Calculated properties

1. β-Si₃N₄ (0001) facet functionalized with NH₂ at 6.0/nm² and NH at 6.0/nm², N atom (in C2H9N2Si; bonded to 2 H and Si) of the adsorbed product of the step N-SiH(NMe2)2* + NH3 → N-SiH(NH2)(NMe2)* + HNMe2 (earlier: SiH(NMe2)3 binds at N-H and loses NMe2 as HNMe2), coverage 0.67 per nm²: r2SCAN on r2SCAN+rVV10 geometries (remark: the product may have lower forms) initial-state Bader charge of N (no core hole) -1.63 e, net Bader charge of the core-ionized nitrogen atom, core-hole charge included -1.41 e, ΔN_Bader of the adsorbate (core-hole state minus ground state, overestimates charge transfer) 0.11